DFT results

gas-phase dissociative electron attachment e⁻ + SnH3(iPr) → SnH2(iPr) + H⁻ by B2GP-PLYP-D3(BJ)//ωB97X-D3(BJ) (remark: not checked against measurements) => thermodynamic threshold (T = 0 K) 2.62 eV
gas-phase dissociative ionization e⁻ + AlMe2(OH) → AlMe(OH)⁺ + CH3 + 2 e⁻ by PBE0-D3(BJ)//ωB97X-D3(BJ) (remark: not checked against measurements) => thermodynamic threshold (T = 0 K) 10.05 eV